Task: estimate the DFT (r2SCAN) result for cubic ordered V<sub>3</sub>Sn<sub>0.5</sub>Si<sub>0.5</sub> (Pm-3).
Answer: heat of formation -0.28 eV/atom